Calculated properties

crystal	symmetry	case	functional	remark	result
W (110), bare	-	reaction Mo(cht)(CO)3 → Mo(cht)(CO)2* + CO* (Mo(cht)(CO)3 = tricarbonyl(cycloheptatriene)molybdenum) at a full inhibitor layer of acetic acid (bound by AcOH → C2H3O2* + ½ H2; 7.4 per nm²), 1.48 nm² periodic slab, gas held at 10 Pa	transition-state theory on rev-vdW-DF2//r2SCAN+rVV10	not checked against measurements; from a constrained structure, not a true saddle; with estimated vibrations	log10 of the rate constant of the reaction from the adsorbed state in s⁻¹ (250 °C) -53.9
ferroelectric NbLiO3	#161	lanthanum-for-niobium substitution, atoms exchanged with reservoirs of the pure elements	r2SCAN with HSE06 band edges	not converged with the cell's size; not checked against measurements	formation energy with Fermi level in mid gap 2.25 eV; most stable charge with Fermi level in mid gap -2 e
MoP	#187	unsupported 1.12-nm-thick nanosheet with (10-10) faces, made, 8 atomic layers thick, inequivalent surfaces, P-terminated top covered by an ordered nitrogen overlayer at 9.7 atoms nm⁻²	PBEsol on rescaled r2SCAN geometries	this method missed its lab check on elements' work functions	work function (mean of the top and bottom faces) 4.71 eV
a free-standing (111) film of 2 cation layers cut from polar orthorhombic (Pca21) ZrO2	-	polar axis c, with 4 × (O replaced by 2 F) on each face per 46 Å² cell, faces named by its polarization as cut	r2SCAN+rVV10	not checked against measurements; the film left that phase as it relaxed, and what it became depends on the search; the phase may yet survive in DFT	mean bond length of F bound to 1 cation (at the polarization's negative face) 1.88 Å; mean Bader charge of F bound to 1 cation (at the polarization's negative face) -0.66 e; mean bond length of F bound to 2 cations (at the polarization's negative face) 2.15 Å; mean Bader charge of F bound to 2 cations (at the polarization's negative face) -0.75 e; mean bond length of O bound to 3 cations (at the polarization's negative face) 2.12 Å; mean Bader charge of O bound to 3 cations (at the polarization's negative face) -1.29 e